DFT results

PBE run on CaMg2P2 in P-3m1 finished: formation enthalpy = -0.99 eV atom⁻¹
r2SCAN run on KLi2NbO4 in Ama2 finished: formation enthalpy = -2.49 eV atom⁻¹